Simulation summary

* PtNi2Mn (#123), transition: Curie: PBE force theorem Curie-Weiss temperature by the force theorem 877 K, magnon bandwidth by the force theorem 154 meV, spin-wave stiffness by the force theorem 371 meV Å²
* LiGaH4 (Cmcm): r2SCAN meta-GGA volume 10.7 Å³ per atom
* Mn4NF5 (#5): r2SCAN+U volume 13.1 Å³ per atom
* CsPbF3 (R3c): HSE06+D3 energy of formation -2.59 eV per atom
* Be4Pt4Y (#129): DFT (PBEsol) volume 13.2 Å³ per atom
* CdZnO4H4 (#6): r2SCAN+D4 volume 8.8 Å³ per atom
* GdNiP (P63/mmc): r2SCAN meta-GGA shear modulus 66 GPa, Young's modulus 170 GPa
* Ti2Hf (#191): r2SCAN meta-GGA net moment 0.00 μB per atom
* NbUO4Cl2 (#11): r2SCAN+rVV10 energy of formation -2.77 eV per atom
* Ce2Mn2Fe15 (R-3m): DFT (PBE) calculated band gap 0.00 eV
* Si3H3OBr7·2H2O (#1): r2SCAN meta-GGA density 2.50 g/cm³, energy above competing phases 158 meV/atom, cohesive energy 3.31 eV/atom
* UCsS3 (#221): r2SCAN+rVV10 net moment 0.00 μB per atom
* CuNi2MnH (#123): r2SCAN meta-GGA net moment 1.00 μB per atom
* RbRuO3 (P-6m2), no spin: r2SCAN meta-GGA energy of formation -1.35 eV per atom
* Li4Ba3Cu2S6 (I4/mmm): HSE06 hybrid DFT calculated band gap 1.76 eV
* Ca6PtPbN2 (Fm-3m): r2SCAN meta-GGA energy of formation -0.93 eV per atom
* SrGeP2 (#119): r2SCAN meta-GGA net moment 0.00 μB per atom
* BiAuRb2 (#63): HSE06 hybrid DFT calculated least direct gap 1.30 eV, density 5.93 g/cm³, energy above competing phases -61 meV/atom
* MnSrSi2O6 (#44): r2SCAN+U calculated band gap 4.54 eV
* Na3OsO6H2 (#11): r2SCAN meta-GGA density 4.32 g/cm³, energy above competing phases -33 meV/atom, cohesive energy 4.22 eV/atom
* BaLiAsP6 (#11), gap: HSE06, wavelength: 589, thickness: 500: r2SCAN with independent particles and HSE06's gap electronic permittivity by independent particles 7.62
* AlBeB (#216): DFT (PBE) bulk modulus 141 GPa
* Fe2F5 (P2/m): r2SCAN meta-GGA largest atomic moment 3.77 μB, magnetisation 0.00 T, size of the spin polarisation at Fermi level 0.0 %, lead of parallel spins over the best other order -39.7 meV per magnetic atom
* CoLiAs (#129): r2SCAN meta-GGA bulk modulus 74 GPa
* Zr2ScSb (#131): r2SCAN meta-GGA net moment 0.01 μB per atom
* RbSb4F13 (#1): HSE06 hybrid DFT calculated band gap 5.66 eV
* Rb2TlInH4 (Pmmn): HSE06 hybrid DFT calculated band gap 1.02 eV
* Zn2PtO4 (Imma): r2SCAN meta-GGA electronic permittivity by r2SCAN 5.31
* Co2ScB2 (#139): r2SCAN meta-GGA energy of formation -0.56 eV per atom
* BaPb2Cl6 (P-62m): HSE06 hybrid DFT calculated least direct gap 4.35 eV
* TcCuAc2O6 (#14): r2SCAN meta-GGA net moment 0.00 μB per atom
* InCuRb2I6 (#146): HSE06 hybrid DFT calculated least direct gap 1.57 eV